DFT results

gas-phase dissociative ionization e⁻ + SnMe2(NH2)2 → SnMe2(NH2)⁺ + NH2 + 2 e⁻ by r2SCAN-D4//ωB97X-D3(BJ) (remark: not checked against measurements) → thermochemical threshold at 0 K 9.23 eV
Pca2_1 Hf0.5Zr0.5O2 (111) slab in vacuum (5 cation layers), clean slab, biaxial strain of -1.5%, polar axis along c, alternating Hf/Zr layers by one-shot HSE06 on r2SCAN+rVV10 orbitals and geometries (remark: not checked against measurements; the k-mesh can miss a band edge) → electron affinity E_vac − EC (bulk EC, surface with positive bound polarization charge) 1.24 eV, E_vac − E_CBM(bulk) at the negative polar face 3.40 eV
substitutional defect (CH3)_S in an unsupported 2H-MoS2 monolayer by HSE06 (remark: the same atoms are lower as another defect; such values missed their lab check) → (+1/0) charge transition level above the VBM 1.14 eV, (+1/0) charge transition level below the CBM 1.08 eV, absolute (+1/0) transition level (vacuum level = 0) -5.23 eV, (0/−1) charge transition level above the VBM 2.09 eV, (0/−1) charge transition level below the CBM 0.13 eV, absolute (0/-1) transition level (vacuum level = 0) -4.29 eV
a-Ga-Zn-O (cation ratio Ga:Zn = 5:1), O atom (bonded to 3 Ga at 1.88 to 1.96 Å), defect-free, melt-quenched sample 2 by r2SCAN with semicore states (remark: such values missed their lab check; a learned potential made the glass) → NQCC C_Q for ¹⁷O 6.08 MHz
bare Ir(111), reaction H2 → H* + H*, 1.02 nm² cell, gas at 10 Pa by transition-state theory on optB88-vdW//r2SCAN+rVV10 (remark: r2SCAN+rVV10 missed its lab check on barriers; no saddle was found) → log10 of the reaction probability at 250 °C 0.0
polar o-HfO2 co-doped with cation-site Sc (3.12%) and anion-site H (1.56%), stress-free, one Hf31ScO63H SQS, monodomain, 1 = long axis, 3 = polarization direction with fluorite as the nonpolar reference by r2SCAN+rVV10 (remark: not checked against measurements) → elastic constant C11 408 GPa, elastic constant C22 412 GPa, elastic constant C33 405 GPa, elastic constant C23 133 GPa, elastic constant C13 119 GPa, elastic constant C12 156 GPa
silicon nitride [P63/m], β-Si3N4 structure, uniaxial tensile stress along [0001] by r2SCAN → d(Si–N) of the most stretched bond at tensile strain ε = 26.2% 1.953 Å, d(Si–N) of the most stretched bond at tensile strain ε = 26.9% 1.953 Å
the reaction CH3C(CH3)O* → CH3CCH3* + O* on Al-terminated Al3Ti(110) by rev-vdW-DF2 → C-O separation at the saddle point for the dissociating bond 2.04 Å, absolute value of the transition-state imaginary frequency, frozen slab 140 1/cm, Bader charge on the adsorbate in the transition state (net) -1.78 e, ZPE correction to Ea,fwd -0.08 eV